First-principles data

Q: What does r²SCAN+rVV10 give for a C atom (bonded to 3 H and C; one of 2 alike) of intact adsorbed iPrOH on fluorinated monoclinic HfO$_2$($\bar{1}$11) surface (18.3 F/nm²) (coverage 0.76 per nm²) (remark: the surface is metastable, as it has a lower form; a bond of the surface opens)?
A: The C–H bond length is 1.09 Å, the length of the C–C bond is 1.51 Å and the height above the topmost non-hydrogen atom of the adsorbate-free surface is 2.2 Å.

Task: estimate the r2SCAN meta-GGA result for low-density a-InGaZnO$_4$ (4.75 g/cm³) with interstitial F (charge -1, as a fluoride ion, with F bonded to In at 2.14 Å, In at 2.22 Å, Ga at 2.34 Å) (remark: a learned potential made the glass).
Answer: highest harmonic wavenumber of the defect with the host atoms frozen 403 cm^-1 and Bader effective charge of that F -0.81 e

Task: estimate the PBE0-D3(BJ)//ωB97X-D3(BJ) result for e + SnH → Sn+ + H- + e (ion-pair production, gas phase) (remark: not checked against measurements).
Answer: thermodynamic threshold (T = 0 K) 9.04 eV

Q: What does ωB97M-V//ωB97X-D3(BJ) give for the gas-phase oxidative addition Pt(acac)2 + SiH4 → PtH(SiH3)(acac)2 (acac: acetylacetonate)?
A: The ratio of the Eckart tunneling-corrected to the uncorrected rate constant for the highest TS at 100 °C is 1.1, the ratio of the Eckart tunneling-corrected to the uncorrected rate constant for the highest TS at 200 °C is 1, the ratio of the Eckart tunneling-corrected to the uncorrected rate constant for the highest TS at 300 °C is 1 and the ratio of the Eckart tunneling-corrected to the uncorrected rate constant for the highest TS at 400 °C is 1.

Q: What does ωB97X-D3(BJ) give for gaseous Hf(CH2SiH2CH2SiH2Cl)Cp2Cl?
A: The μ$_{tot}$ is 4.91 D.

Q: What does ωB97M-V/C-PCM//B3LYP-D4 give for the aqueous reaction H13FSi9 (SMILES F[Si]12[SiH2][SiH]3[SiH2][SiH]([SiH2][SiH]1[SiH2]3)[SiH2]2) + H2O → H15FOSi9 (SMILES O[Si]1(F)[SiH2][SiH]2[SiH2][SiH]([SiH3])[SiH2][SiH]1[SiH2]2) (undissociated molecules at 1 mol/L in pure water, no explicit solvent) (remark: checked against only a few measurements)?
A: The free energy of reaction ΔG$_r$ (T = 25 °C) is -77.4 kJ mol⁻¹.

Task: estimate the r2SCAN meta-GGA result for Zn substituting for Y in YAl$_3$N$_4$ (Cm) (an ordered alloy) (remark: this charge state isn't settled).
Answer: Bader charge of the Zn atom in charge state +2 0.97 e

Task: estimate the transition-state theory on HSE06-D3(BJ)//r²SCAN+rVV10 result for the reaction SiHCl3 → SiHCl2* + Cl* on bare Si(100), with buckled dimers (p(2×2)) (1.18 nm² cell, gas at 10 Pa) (remark: r2SCAN+rVV10 missed its lab check on sticking probabilities; a lower path may exist).
Answer: log10(net TOF / s⁻¹) at 150 °C, without competing reactions 4.1, log10(net TOF / s⁻¹) at 250 °C, without competing reactions 3.5, log10(net TOF / s⁻¹) at 350 °C, without competing reactions 3.0 and log10(net TOF / s⁻¹) at 450 °C, without competing reactions 2.6

Task: estimate the DFT-LDA result for rutile TiO2 ((001) film clamped to the lattice of IrO2, space group P42/mnm) (remark: not checked against measurements).
Answer: E(strained) − E(stress-free) 47.1 meV per formula unit, average in-plane stress σ$_{avg}$ (> 0 for tension) -10.6 GPa and epitaxial strain (biaxial, positive if tensile) -2.46 %

Task: estimate the r²SCAN+rVV10 result for an unsupported 8-cation-layer (001) slab cleaved from ferroelectric o-ZrO$_2$ (Pca21) (polar axis c, with 1 × (F⁻ added on the positive face and O replaced by F on the negative face) per 27 Å² cell) (remark: not checked against measurements).
Answer: surface excess stress parallel to the cell edge of length 5.06 Å (positive values indicate tension) 2.04 N/m, surface stress ⊥ 5.06 Å cell edge (+ tensile, − compressive) -0.33 N/m and magnitude of the surface shear stress along the 5.06 Å cell edge 2.33 N/m

Q: What does CCSD(T)//ωB97X-D3(BJ) give for the F-loss channel forming GeHCl$_2$⁻ in DEA to gaseous GeHFCl$_2$ (remark: not checked against measurements)?
A: The thermodynamic threshold (T = 0 K) is 2.35 eV.

Task: estimate the rev-vdW-DF2//r²SCAN+rVV10 result for Si0.5Ge0.5(100)-(2×1) with H-capped dimers (one H per dimer atom) and adsorbed AlCl3 (coverage 0.82 × 10¹⁴ cm⁻², molecular state) (remark: not checked against measurements; one random arrangement of the alloy).
Answer: adsorption energy referenced to half a gas-phase Al$_2$Cl$_6$ molecule -0.14 eV

Task: estimate the r²SCAN+rVV10 result for acetone adsorbed on TiN(111), with a full layer of O in the places of the next N (coverage 1.08 per nm², intact) (remark: not checked against measurements; an idealized termination; a bond of the surface opens).
Answer: adsorption energy, defined as E(adsorbate/surface) − E(surface) − E(free adsorbate) -0.75 eV

Task: estimate the transition-state theory on rev-vdW-DF2//r²SCAN+rVV10 result for the reaction O-H* + Ru(dmbd)(CO)3 → O-Ru(CO)3(dmbd·H)* (Ru(dmbd)(CO)3 = tricarbonyl(2,3-dimethylbutadiene)ruthenium) at a full inhibitor layer of bis(dimethylamino)dimethylsilane (bound by SiMe2(NMe2)2 + H* → SiC4H12N* + C2H7N; 2.1 per nm²), less one molecule per cell, on amorphous SiO$_2$ with 4.1 OH per 100 Å² of surface (1.45 nm² cell, gas at 10 Pa) (remark: not checked against measurements; one patch of a glass that a learned potential made; the reference layer relaxed to a lower form; the slab has a lower form; with estimated vibrations).
Answer: log k (base 10, k in s⁻¹) for the surface reaction from the adsorbed state at 250 °C -10.0

Q: What does RPBE ΔSCF on r²SCAN+rVV10 geometries give for a Hf atom (bonded to H and 12 C) of intact adsorbed HfCp2Me2 on Ru(0001)-(2×2) with 0.25 ML of O in hcp sites (coverage 0.99 per nm²) (remark: not checked against measurements; at best metastable, as a reacted form is lower; less sure for a transition metal in a compound)?
A: The core-level Hf 4f7/2 binding-energy shift (relative to Hf bonded to 12 C in gaseous HfCp2Me2, after adding the adsorbate-free surface's work function) is 0.05 eV.

Task: estimate the rev-vdW-DF2 result for an adlayer of NH on Mo(111) (1.2 nm² cell) (remark: the surface itself rearranges; at best metastable in rev-vdW-DF2).
Answer: average formation energy per adsorbate at a coverage of 15.0 nm⁻², relative to gas-phase NH$_3$ and H$_2$ -0.44 eV

Q: What does r²SCAN+rVV10 give for a 5-layer stack of WS2 in AbA CaC AcA CaC AcA stacking (sites lettered from the bottom, anions in capitals)?
A: The interlayer distance between the facing atomic planes of layers 1 and 2 from the bottom is 3.126 Å, the interlayer distance between the facing atomic planes of layers 2 and 3 from the bottom is 3.124 Å, the interlayer distance between the facing atomic planes of layers 3 and 4 from the bottom is 3.124 Å and the interlayer distance between the facing atomic planes of layers 4 and 5 from the bottom is 3.133 Å.

Task: estimate the ωB97X-D3(BJ) result for gaseous Ir(C5Me5)(CO)2 (name: dicarbonyl(pentamethylcyclopentadienyl)iridium).
Answer: Hirshfeld charge of the iridium atom 0.04 e, Hirshfeld charge on the pentamethylcyclopentadienyl ligand 0.10 e and Hirshfeld charge on each CO ligand -0.07 e

Q: What does HSE06 ΔSCF on r²SCAN+rVV10 geometries give for the (10$\bar{1}$0) surface of AlN with one OH group bound to each outermost aluminum atom and one hydrogen atom to each outermost nitrogen atom (remark: its lab check passed, but had no case like this; the surface is metastable, as it has a lower form)?
A: The bulk-like N 1s binding energy at about 6 Å depth (vacuum-level reference, calibrated using one measured line) is 401.89 eV.

Task: estimate the r2SCAN meta-GGA result for interstitial O in amorphous In-Ga-Zn oxide (In:Ga:Zn = 4:1:1) (at a site where it rests at charge 0 as a peroxide ion, with O bonded to In at 2.22 Å, In at 2.30 Å, In at 2.30 Å, and O bonded to In at 2.16 Å, In at 2.17 Å) (remark: a learned potential made the glass; not checked against measurements, and a related check on crystals missed; a single hole may be bound too weakly; one site in one model; includes a lasting rearrangement of the glass).
Answer: U_eff -0.62 eV

Q: What does TASK on r²SCAN geometries give for the antiphase boundary on (110) in GaSb (F-43m) (repeated every 30 Å) (remark: not checked against measurements)?
A: The computed bandgap narrowing is 0.214 eV, the valence band edge shift with respect to the perfect crystal is 0.196 eV and the conduction-band-edge shift with respect to the defect-free crystal, ΔE$_{CBM}$ is -0.018 eV.

Q: What does B2GP-PLYP-D3(BJ)//ωB97X-D3(BJ) give for electron capture by gaseous Ir(O$_2$CH)$_2$ with loss of O$_2$CH and rearrangement of the resulting Ir(O$_2$CH)⁻ ion (remark: not checked against measurements; a ground state's spin is unsure; spin-contaminated)?
A: The thermodynamic threshold (T = 0 K) is 3.18 eV.

Q: What does optB88-vdW//rev-vdW-DF2 give for the reaction TaCp(CO)4(g) + 2 SiH4(g) → TaSi2(s) + 5/2 C2H2(g) + 4 CO(g) + 4 H2(g) (remark: this method missed its lab check, putting depositions too far uphill)?
A: The electronic energy change of the reaction, ΔE is 7.71 eV, the thermodynamic driving force as ΔG of reaction at 200 °C, each gas at 1 bar is 2.20 eV, the thermodynamic driving force as ΔG of reaction at 300 °C, each gas at 1 bar is 1.17 eV and the thermodynamic driving force as ΔG of reaction at 400 °C, each gas at 1 bar is 0.13 eV.

Q: What does r²SCAN+rVV10 give for a Si atom (in C2H6Si; bonded to 2 C, and to 2 Co of the surface) of the adsorbed product of the step SiMe3* → SiMe2* + Me* (earlier: SiMe3(NMe2) dissociates at its bond to NMe2) on uncovered (0001) face of cobalt (coverage 1.19 per nm²) (remark: the product may have lower forms)?
A: The min. Si-C bond distance is 1.89 Å, the largest bond length d(Si–C) is 1.90 Å, the minimum adsorbate–substrate bond length d(Si–Co) is 2.28 Å, the d$_{max}$(Si–Co_surf) is 2.29 Å and the height above the topmost non-hydrogen atom of the adsorbate-free surface is 1.9 Å.

Task: estimate the r2SCAN meta-GGA result for an In atom (bonded to 6 O; 3.47 Å from the defect) at an O vacancy holding one H (charge +1; as H on metal; the missing O was bonded to 1 In and 3 Zn; nearest metals Zn at 1.9 Å, Zn at 2.0 Å, Zn at 2.2 Å, In at 2.4 Å and Zn at 3.0 Å) in amorphous In-Zn oxide (In:Zn = 1:1) (remark: not checked against measurements; a learned potential made the glass; without the cell's charged background, about 0.2 eV higher per unit of positive charge; with the core hole its sign may differ).
Answer: initial-state chemical shift of the In 1s binding energy from its mean in the defect-free film -0.07 eV and initial-state ΔBE(In 1s) vs. the same atom without the defect 0.13 eV

Q: What does DFT (PBEsol) give for As on Si's site in NiSi2 (Fm-3m) (remark: not checked against measurements)?
A: The one third of the trace of the isotropic elastic dipole tensor, Tr(P)/3 (positive if the defect expands the lattice) is 5.1 eV.

Task: estimate the DFT (PBEsol) result for LaPtGe (I4$_1$md) (r2SCAN structure).
Answer: average carrier speed at the Fermi level 3.86 ×10⁵ m/s

Q: What does PW6B95-D3(BJ)//ωB97X-D3(BJ) give for the reactant complex of the gas-phase ligand exchange MoH2Cp2 + AlCl3 → MoHCp2Cl + AlHCl2 (singlet) (remark: not checked against measurements)?
A: The enthalpy change from the free reactants at 298 K is -151.8 kJ mol⁻¹.

Q: What does r²SCAN+rVV10//rev-vdW-DF2 give for CH$_2$_ads → CH_ads + H_ads on aluminum-terminated RuAl(100) (remark: the same calculation in rev-vdW-DF2 missed its lab check)?
A: The activation energy (E$_a$) relative to the adsorbed reactant state is 1.44 eV.

Task: estimate the HSE06 hybrid DFT result for a vacancy of Si in Si2N2O (Cmc21) (charge -1, spin 1/2, about C1 symmetry, nucleus: O with 2 Si at 1.63 Å, 2.59 Å from the atom with the most spin) (remark: this charge is never the stable one).
Answer: ¹⁷O principal hyperfine coupling constant (smallest in magnitude) -1.39 MHz, ¹⁷O principal hyperfine coupling constant (middle by magnitude) -1.45 MHz, largest-magnitude principal value of the ¹⁷O hyperfine tensor -26.1 MHz and core spin-polarisation contribution to A$_{iso}$(¹⁷O) 6.54 MHz

Task: estimate the B2GP-PLYP-D3(BJ)//ωB97X-D3(BJ) result for gaseous InS⁺ (triplet, cation of: indium monosulfide) (remark: the singlet is spin-contaminated, so the true gap is probably about twice this).
Answer: electronic energy of the singlet state with respect to the triplet state 0.54 eV

Q: What does CCSD(T)//PBE0-D3(BJ) give for the gas-phase reaction SiCl3N(C(CH3)(NCH3))(CH3) → SiCl3NHCH3 + CH3NCCH2 (remark: not checked against measurements)?
A: The reaction enthalpy Δ$_r$H at T = 298 K is 154.3 kJ mol⁻¹.